{"compound": "HfNb2TiO8", "space_group": "Pm", "system": "neutral Nb vacancy (site 2 of 2), 24-atom cell", "method": "DFT (PBEsol)", "N(E) within ~0.4 eV of EF [states/eV per atom]": 0.601}
{"compound": "RhFe5", "space_group": "P-3m1", "system": "neutral Rh vacancy defect (Vac_Rh), 36-atom supercell, Fe-rich conditions", "method": "r2SCAN meta-GGA", "remark": "doubtful: it includes the strain energy of another functional's geometry", "defect formation enthalpy ΔHf [eV]": 2.0}
{"compound": "Zn2CoMn", "space_group": "P4mm", "system": "Cu dopant on a Zn site (Cu_Zn) (next to 4 Co and 8 Zn), site fraction 1/16", "method": "r2SCAN meta-GGA", "substitutional energy [eV]": 0.1}
{"compound": "GaIrSc (100)", "space_group": "Pnma", "system": "thickness t = 6.3 Å", "method": "DFT (PBEsol)", "surface formation energy [J/m2]": 1.6}